According to r2SCAN+rVV10, a BiPO₄ (101̄0)/InI (001) stack has a shortest interatomic distance across the interface of 2.28 Å. At the r2SCAN with HSE06 band edges level, crystalline ZrAlN2 on amorphous Al2O3 (remark: a learned potential made the glass; doubtful) shows a p-type Schottky barrier height of 5.348 eV. According to r2SCAN+rVV10, a tetragonal ZrO₂ (100)/Si (100) stack has an interfacial work of separation of 1.53 J m⁻², a shortest interatomic distance across the interface of 1.70 Å and an interface dipole Δ of -1.87 eV. At the dielectric-dependent PBE0 level, the amorphous Zr₀.₇La₀.₃O₁.₈₅–In₂AsP interface (remark: a learned potential made the glass; this method failed its lab check) shows a computed insulator band gap of 5.729 eV. At the r2SCAN with HSE06 band edges level, Mo3Si on CdZnTe2(001) (remark: this method failed a lab check: a barrier's change between two contacts on one III–V crystal; this method failed a lab check: a barrier's change between two nitrides or other such compounds on Si or Ge) shows an n-type Schottky barrier height of 0.93 eV and a p-type Schottky barrier height of 0.54 eV. At the r2SCAN+rVV10 with HSE06 band edges level, R-3c TeO3(11-20) on R-3m RbSmS2(10-14) (remark: 4f levels left out) shows a ΔE_v (TeO₃ relative to RbSmS₂) of -2.52 eV and a ΔE_c (TeO₃ relative to RbSmS₂) of -2.46 eV. At the r2SCAN level, S in place of N at the interface of TiN(111) on GaN(10-10) (3.03×10¹⁴ per cm²) (remark: a lone dopant may differ; an idealized interface; this method failed its lab check on Si and Ge) shows an n-type SBH of 0.05 eV and a valence-band Schottky barrier of 2.30 eV. At the r2SCAN+rVV10 with HSE06 band edges level, P42/mnm IrO2(110) on C2/m In2Si2O7(010) (remark: this method failed a lab check: a barrier's change between two metals on one substrate) shows an n-type Schottky barrier height of 2.55 eV and a p-type Schottky barrier height of 2.23 eV. At the r2SCAN level, a film of Ti₅Sn₃ on H-terminated diamond (111) shows an interfacial energy per unit area (γ_int) of -0.03 J m⁻². According to r2SCAN with HSE06 band edges, a film of TaGe₂ on Si (111) has an n-type Schottky barrier height of 0.54 eV and a p-type Schottky barrier height of 0.58 eV. According to r2SCAN, the amorphous Al₂O₃/crystalline MoSc interface (remark: a learned potential made the glass) has a metal work function after separation from the dielectric of 3.204 eV and an unrelaxed W_sep of 3.988 J m⁻². According to r2SCAN+rVV10, a NiO (100)/Sr₃As₄ (110) stack has an interfacial work of separation of 0.86 J m⁻², a shortest interatomic distance across the interface of 2.50 Å and an interface dipole Δ of 0.35 eV. According to r2SCAN+rVV10 with HSE06 band edges, R3c LiTaO3(11-20) on R-3c LaAlO3(11-20) has a ΔE_v (LiTaO₃ relative to LaAlO₃) of -0.44 eV and a ΔE_c (LiTaO₃ relative to LaAlO₃) of -0.44 eV. At the a dielectric-dependent hybrid with spin–orbit coupling level, a β-Al₁.₂₅In₀.₅Ga₀.₂₅O₃/β-(InₓGa₁₋ₓ)₂O₃ (x = 0.125) heterostructure grown on β-Ga₂O₃(001) (remark: this method failed a lab check: barrier for holes) shows a ΔE_v (β-Al₁.₂₅In₀.₅Ga₀.₂₅O₃ relative to β-In₀.₂₅Ga₁.₇₅O₃) of -0.173 eV. According to r2SCAN, the amorphous HfSiO₄/crystalline ZrAlN₂ interface, interfacial oxygen 4.5 nm⁻² (remark: a learned potential made the glass) has a metal work function after separation from the dielectric of 4.539 eV. At the r2SCAN with HSE06 band edges level, the amorphous ZrO₂/crystalline Hf₃Pb interface (remark: a learned potential made the glass; doubtful) shows a p-type Schottky barrier height of 4.267 eV.